body-centered tetragonal Sn (I4/mmm, tetragonal), under uniaxial strain of -3.6% in the [100] direction, other dimensions fixed by AM05 (remark: doubtful) → strain energy 8.056 meV per atom
GeSiO4 (I41md), +0.5% uniaxial strain along [110] by rigid-ion Morse (force field) → strain energy 0.236 meV per atom, stress along the uniaxial loading direction (positive for tension) 1.649 GPa
Ti2N2O (Cmc21), +1.5% uniaxial strain along [100] by PBEsol → strain energy 1.203 meV per atom, stress along the uniaxial loading direction (positive for tension) 1.647 GPa
orthorhombic AgCuAs2S2 (Pmn2_1, orthorhombic), (010) in-plane biaxial strain of -2% by SevenNet-0 (machine-learned potential) → strain energy 2.941 meV per atom, mean in-plane stress σ∥ (positive = tensile) -1.087 GPa
rhombohedral AlBNAs (R3m, rhombohedral), (0001)-plane biaxial strain: -2.25%, cell clamped out of plane by r2SCAN → strain energy 18.07 meV per atom, mean in-plane stress σ∥ (positive = tensile) -10.85 GPa
breithauptite (NiSb), -2% [0001] uniaxial strain by MACE-MPA-0 (machine-learned potential) → strain energy 3.547 meV per atom, stress along the uniaxial loading direction (positive for tension) -3.279 GPa
MgAl3B8 (Pmmm), +2.4% biaxial strain in the (001) plane by PET-MAD-S 1.6 (machine-learned potential) → strain energy 12.61 meV per atom, mean in-plane stress σ∥ (positive = tensile) 9.507 GPa
trigonal Sn3S5Se (P3m1, trigonal), (0001) in-plane biaxial strain of -1.5% by PBE+D3(BJ) → strain energy 4.857 meV per atom, mean in-plane stress σ∥ (positive = tensile) -2.267 GPa
trigonal WSSe (P-3m1, trigonal), +2.4% [1-100] uniaxial strain by PBE+D3(BJ) → strain energy 6.667 meV per atom, stress along the uniaxial loading direction (positive for tension) 4.852 GPa
triclinic RbCdGeAs2 (P-1, triclinic), under uniaxial strain of -3.6% in the [100] direction, other dimensions fixed by PET-MAD-S 1.6 (machine-learned potential) → strain energy 4.482 meV per atom, stress along the uniaxial loading direction (positive for tension) -1.467 GPa
orthorhombic TiTaW6 (Pmmm, orthorhombic), (001) in-plane biaxial strain of -0.8% by PET-MAD-S 1.6 (machine-learned potential) → strain energy 2.155 meV per atom, mean in-plane stress σ∥ (positive = tensile) -2.736 GPa
tetragonal Pb2TiSnO6 (I4/m, tetragonal), (110) in-plane biaxial strain of +1% by SevenNet-0 (machine-learned potential) → strain energy 2.354 meV per atom, mean in-plane stress σ∥ (positive = tensile) 2.826 GPa